Simulation summary

| compound | case | method | remark | result |
|---|---|---|---|---|
| the gas-phase dissociation SeOF → SeF + O | - | ωB97M-V//ωB97X-D3(BJ) | not checked against measurements | dissociation energy at 0 K 4.26 eV |
| Ge_Sn in free-standing monolayer 1T-SnS2 | - | dielectric-dependent range-separated hybrid r²SCAN | such values missed their lab check | (−1/−2) level relative to the valence band maximum 3.69 eV; (−1/−2) level's depth below the conduction band minimum -0.10 eV; absolute (-1/-2) transition level (vacuum level = 0) -4.34 eV; (+2/0) level relative to the valence band maximum 0.82 eV; (+2/0) level's depth below the conduction band minimum 2.77 eV; absolute (+2/0) transition level (vacuum level = 0) -7.21 eV |
| amorphous In-Ga-Zn-O (In:Ga:Zn = 2:1:1) | Zn atom (bonded to 5 O at 1.88 to 2.27 Å), non-defective cell, melt-quench realization 5 | r2SCAN | such values missed their lab check; a learned potential made the glass | ⁶⁷Zn NMR quadrupolar coupling parameter C_Q -25.0 MHz; EFG asymmetry parameter η 0.23 |
| interstitial F in amorphous In-Zn oxide (In:Zn = 1:1) | at a site where it rests at charge -1 as a fluoride ion, with F bonded to Zn at 2.10 Å, Zn at 2.11 Å, In at 2.29 Å, Fermi level at the conduction band minimum, against ½F2 | r2SCAN | a learned potential made the glass; not checked against measurements; one site in one model | energy required to form the defect in charge state -1 -2.54 eV |
| amorphous oxide of In and Zn in the atomic ratio 2:1 | O atom (bonded to 2 In and 2 Zn at 2.04 to 2.22 Å), non-defective cell, melt-quench realization 1 | r2SCAN | such values missed their lab check; a learned potential made the glass | nuclear quadrupole coupling constant C_Q of ¹⁷O 3.60 MHz; EFG asymmetry parameter η 0.45 |
| amorphous In-Ga-Zn-O (In:Ga:Zn = 1:3:6) | Ga atom (neighbours O at 1.85, 1.86, 1.87 and 1.91 Å; nearest metal Zn at 2.83 Å; 4.55 Å from the defect) at an O vacancy (charge +1; the missing O was bonded to 1 In, 1 Ga and 2 Zn; nearest metals Zn at 1.8 Å, Zn at 1.9 Å, Ga at 2.3 Å, In at 2.5 Å and Zn at 2.8 Å) | HSE06 on r²SCAN geometries | not checked against measurements; a learned potential made the glass; this method's Ga and In couplings were 30 to 70% too small in two measured radicals; the isotropic part lacks core polarization; this form is never the stable one in HSE06 | isotropic ⁶⁹Ga hyperfine interaction A_iso 40.9 MHz; smallest-magnitude principal value of the ⁶⁹Ga hyperfine tensor 39.2 MHz; gallium-69 principal hyperfine parameter A of intermediate magnitude 39.5 MHz; largest-magnitude principal value of the ⁶⁹Ga hyperfine tensor 43.8 MHz |
| tetragonal polymorph of HfO2 (P42/nmc) with 3.12% of its cation sites taken by Si and 3.12% by Ti | unstressed, disorder represented by a single Hf30SiTiO64 quasirandom cell | r²SCAN+rVV10 | the tetragonal cell is distorted, and is tetragonal only on average | effective CN of O 3.1; average bond length of O 2.090 angstrom |
| oxygen vacancy with incorporated hydrogen near the interface between amorphous Al2O3 and the amorphous InGa3Zn2O8 beneath it | 0.8 Å from interface 2 on the amorphous InGa3Zn2O8 side | HISS | one site in one model; one charge is only metastable; the passivant doesn't stay bonded at the defect; includes a wider rearrangement of the stack; the same calculation in HSE06 missed its lab check | E(+3/+2) − EV, with EV of amorphous InGa3Zn2O8 5.75 eV |
| gas-phase reaction In(NMe2)2(OH) → In(NMe2)(OH) + NMe2 | - | a collision-limit estimate on CCSD(T)//PBE0-D3(BJ) | not checked against measurements; the program warned about an electronic state | upper bound on log10(k∞/s⁻¹) at 200 °C -6.2; upper bound on log10(k∞/s⁻¹) at 300 °C -1.7; upper bound on log10(k∞/s⁻¹) at 400 °C 1.5 |
| bare RuAl(110) surface | surface Ru atom (bonded to H, 6 Al and 4 Ru, and to 2 C and Pt of the adsorbate; 0.5 Å above the adsorbate-free surface's top heavy atom) beside intact adsorbed Pt(MeCp)Me3, surface coverage 1.00 nm⁻² | r²SCAN+rVV10 | partly dissociated, with a bond stretched by over 18%; at best metastable, as a reacted form is lower | Ru–H bond length 1.82 angstrom; smallest bond length d(Ru–Al) 2.59 angstrom; maximum Ru–Al bond length 2.95 angstrom; shortest Ru–Ru bond 2.93 angstrom; Ru-Ru bond length (max) 3.34 angstrom; shortest Ru–C_ads bond distance 2.32 angstrom |
| an adatom of N on free-standing monolayer InSe | - | dielectric-dependent range-separated hybrid r²SCAN | - | most stable charge state for EF at midgap 0.00 e; q_max (stable charge states) 1 e; most negative thermodynamically stable charge -1 e |
| a 2-atom Rh cluster on monolayer h-BN | lowest flat-lying form | r²SCAN+rVV10 | - | shortest intracluster Rh–Rh distance 2.42 angstrom; nearest-neighbor distance to a surface N atom 2.07 angstrom; cluster charge by Bader (QTAIM) partitioning 0.10 e; cluster-projected net spin moment, Hirshfeld scheme 1.9 μB; adhesion energy of the cluster to the support, without cluster relaxation energy (positive = attractive) 1.46 eV |
| an isolated pair of neutral Mn and La atoms | lowest electronic state found, relative to the separate atoms | scalar-relativistic LDA | not checked against measurements | interatomic potential energy U(r) at r = 0.3 Å 8642.8 eV; interatomic potential energy U(r) at r = 0.35 Å 5815.0 eV; interatomic potential energy U(r) at r = 0.4 Å 4070.4 eV; interatomic potential energy U(r) at r = 0.45 Å 2892.5 eV; interatomic potential energy U(r) at r = 0.5 Å 2058.9 eV; interatomic potential energy U(r) at r = 0.6 Å 1103.7 eV |
| initially bare AlN(10-10) surface at HCl coverage of 6.5 nm⁻² | surface area of 0.93 nm² per cell | r²SCAN+rVV10 | from a provisional projection | ICOHP(Cl-Al), mean for added Cl bonded to 1 Al -7.44 eV; ⟨ICOBI⟩(Cl–Al), added Cl, CN_Al = 1 0.86 |
| silicon | substitutional Se, in the q = +2 charge state | r2SCAN | - | Se displacement from the ideal lattice site 0.01 angstrom |
| splitting of AuCl(g) into atomic gold and atomic chlorine | - | PBE0-D3(BJ)//ωB97X-D3(BJ) | not checked against measurements | dissociation energy at 0 K 2.91 eV |